{"compound": "Cu3O4", "space_group": "C2/m", "method": "r2SCAN+U+rVV10", "calculated density [g/cm^3]": 5.17, "E_compound − E_competing phases [meV per atom]": 193, "DOS at the Fermi level [per eV per atom]": 0.06}
{"compound": "Ta2Ir5Pd", "space_group": "P4/mmm", "system": "(111) surface", "method": "DFT-r2SCAN", "specific surface energy [J m-2]": 3.01}